First-principles data

When 1T-PtSe2 [P-3m1] is calculated with the single-layer tool (HSE06, on r²SCAN+D3's structure), the HSE06 energy gap of a single layer in vacuum is 1.93 eV.